Q: What does r2SCAN meta-GGA give for Fe3Co in Pmma, #51?
A: The reflectivity for light of wavelength 450 nm is 51 %, the reflectivity for light of wavelength 550 nm is 53 %, the reflectivity for light of wavelength 633 nm is 55 % and the reflectivity for light of wavelength 650 nm is 55 %.

Q: What does r2SCAN+rVV10 give for C4H9N9O5 in P-1, #2?
A: The electron band mass is 33.00 mₑ.

Q: What does r2SCAN meta-GGA give for Fe5GaP in P4/mmm, #123?
A: The average Bader charge of Fe is 0.21 e, the average Bader charge of Ga is -0.09 e and the average Bader charge of P is -0.98 e.

Task: estimate the r2SCAN meta-GGA result for RbCoPu2S4 in Cmcm.
Answer: centre of gravity of the occupied Pu 5f states with respect to the Fermi energy -1.00 eV, 3p orbital population per S atom (occupied states) 4.7 and centre of gravity of the occupied S 3p states with respect to the Fermi energy -3.78 eV